DFT results

Crystal; Symmetry; Functional; Remark; Share of the crystal's semilocal gap that the face keeps [%]
In₄(P₂O₇)₃; C2, No. 5; derived from a search for surface states (r2SCAN); -; 50
BeSi₄O₉; C2, No. 5; derived from a search for surface states (r2SCAN); -; 93
AgAl₃AsPS₂; Pmc2₁, No. 26; derived from a search for surface states (r2SCAN); -; 98
InAlO₃; Pna2₁, No. 33; derived from a search for surface states (r2SCAN); "may differ on a face or cut of like energy; a learned potential puts a cut that couldn't be used 0.26 J/m² lower"; 61
PoO(TeO₃); Pca2₁, No. 29; derived from a search for surface states (r2SCAN+rVV10); "may differ on a face or cut of like energy; a learned potential puts a cut that couldn't be used 0.27 J/m² lower"; 97
CuAlSeS; I2₁2₁2₁, No. 24; derived from a search for surface states (r2SCAN); may differ on a face or cut of like energy; 100
CdAl₂Te₄; Pc, No. 7; derived from a search for surface states (r2SCAN+rVV10); -; 78
In₃AsSe₃; R3m, No. 160; derived from a search for surface states (r2SCAN+rVV10); a learned potential puts a cut that couldn't be used 0.09 J/m² lower; 0.00
CdZn7Se8; F-43m; derived from a search for surface states (r2SCAN); -; 100
CaGa₄O₇; C2/c, No. 15; derived from a search for surface states (r2SCAN); may differ on a face or cut of like energy; 86
Cu₂BeSiTeSe₃; Pc, No. 7; derived from a search for surface states (r2SCAN); -; 98
rock-salt CaO; -; derived from a search for surface states (r2SCAN); -; 83
CdBeSe₂; Cc, No. 9; derived from a search for surface states (r2SCAN+rVV10); may differ on a face or cut of like energy; 100
CaAl3BO7; P-1; derived from a search for surface states (r2SCAN); -; 83
Ca₂SbI; R3̄m, No. 166; derived from a search for surface states (r2SCAN+rVV10); may differ on a face or cut of like energy; 100
CaMg2As2; P-3m1; derived from a search for surface states (r2SCAN); -; 100
Mg2ZnBeTe4; Pmn21; derived from a search for surface states (r2SCAN+rVV10); may differ on a face or cut of like energy; 95
Be₄ZrN₄; C2/c, No. 15; derived from a search for surface states (r2SCAN); -; 100
In4SeS5; Pmmn; derived from a search for surface states (r2SCAN+rVV10); "may differ on a face or cut of like energy; a learned potential puts a cut that couldn't be used 0.05 J/m² lower; the crystal distorts in a learned potential"; 100
MgBe₄Se₂S₃; C2, No. 5; derived from a search for surface states (r2SCAN+rVV10); may differ on a face or cut of like energy; 95
Ga₂Te₃; Cc, No. 9; derived from a search for surface states (r2SCAN); -; 80
Al₃Si₂As₃; Pmn2₁, No. 31; derived from a search for surface states (r2SCAN); -; 80
Mg₇AlSbTe₇; Pmm2, No. 25; derived from a search for surface states (r2SCAN+rVV10); may differ on a face or cut of like energy; 94
ZnInAl₄As₅Te; Pmc2₁, No. 26; derived from a search for surface states (r2SCAN); -; 99
Al2GeTe; I-42d; derived from a search for surface states (r2SCAN); may differ on a face or cut of like energy; 64
Zn₂Be₂Se₃S; Pmn2₁, No. 31; derived from a search for surface states (r2SCAN); may differ on a face or cut of like energy; 99
Ba4Ge5Si3O20; P1; derived from a search for surface states (r2SCAN); a learned potential puts a cut that couldn't be used 0.34 J/m² lower; 67
orthorhombic MgGeN2; Pna21; derived from a search for surface states (r2SCAN+rVV10); may differ on a face or cut of like energy; 82
AgAl₃As₂S₂; Pmc2₁, No. 26; derived from a search for surface states (r2SCAN); -; 100
MgBe₄Te₅; Cmc2₁, No. 36; derived from a search for surface states (r2SCAN+rVV10); may differ on a face or cut of like energy; 96
h-MgO; P6₃/mmc, No. 194; derived from a search for surface states (r2SCAN); -; 96
BaC₂; P3₁21, No. 152; derived from a search for surface states (r2SCAN); -; 92